Calculated properties

Compound	Space group	System	Method	Remark	Result
S-doped Nb(110) (one substitutional dopant, site 2.2 Å below the surface)	-	-	BEEF-vdW on rescaled rev-vdW-DF2 geometries	the same calculation in rev-vdW-DF2 missed its lab check on pure metals; a whole plane shifted sideways, so it may depend on the slab's size	substitution energy (S taken from gaseous H2S minus H2, Nb returned to solid Nb) -0.17 eV; segregation energy (from the like site 4.6 Å deep, negative if this site is favored) 0.09 eV
monoclinic P21/c ZrO2	-	clamped to the polar phase's (111) plane at +3% biaxial strain, in its own lowest orientation	r²SCAN+rVV10	-	mean Bader charge of Zr 2.68 e; mean Bader charge of O -1.34 e
scandium digermanide (ScGe2)	Cmcm, no. 63	-	HSE06	not checked against measurements	Fermi surface area summed over both spins 23.8 Å⁻²; mean Fermi velocity 9.46 ×10⁵ m/s; density of states at the Fermi level 0.316 states/(eV atom)
gaseous GeCl2(SMe2)	-	-	PBE0-D3(BJ)	-	shortest Ge-Cl distance (centre to ligand) 2.237 Å; longest Ge-Cl distance (centre to ligand) 2.251 Å; Ge-S distance (centre to ligand) 2.576 Å; intrinsic atomic orbital charge on the central Ge 0.45 e; Bader charge on the central Ge 1.06 e
(10-10)-oriented β-phase Si3N4 with 3 F in place of each of 2.3 N atoms per nm² of its originally bare surface	-	reaction N(surface) + 3 HF(g) → 3 F(surface) + NH3(g), 1.32 nm² cell	r²SCAN+rVV10	not checked against measurements; a rebuilt layer, which a real surface needn't reach	mean reaction energy (from zero up to this coverage) -7.61 eV; mean reaction energy (from 1.5 per nm² up to this coverage) -6.95 eV
gas-phase reaction e + MgCl(SH) → Mg(SH) + Cl⁺ + 2e	-	-	ωB97M-V//ωB97X-D3(BJ)	not checked against measurements	thermochemical threshold energy at 0 K 17.82 eV
the aqueous cleavage of the Si-N bond of Si(NHSiH3)2(NH2)-NH2 (a cluster model of silicon nitride) by HF with H3O⁺	-	3 further explicit waters, etchant at 1 mol/L, its parts already together, associative path	ωB97M-V/SMD//B3LYP-D4	this method missed its lab check; rough, as its top isn't a saddle; ωB97M-V's Si-N barriers are far below those from measured etch rates	gas-phase electronic part of the Gibbs energy barrier at 25 °C 41.8 kJ/mol; continuum solvation part of the Gibbs energy barrier at 25 °C 21.3 kJ/mol; zero-point part of the Gibbs energy barrier at 25 °C -16.9 kJ/mol; thermal enthalpy part of the Gibbs energy barrier at 25 °C 6.0 kJ/mol; entropic (-TΔS) part of the Gibbs energy barrier at 25 °C -14.5 kJ/mol
gas-phase ion-pair formation e⁻ + Zr(CH2Ph)Cl3 → ZrCl3⁻ + CH2Ph⁺ + e⁻	-	-	ωB97M-V//ωB97X-D3(BJ)	not checked against measurements; a ground state's spin is unsure	thermochemical threshold energy at 0 K 8.45 eV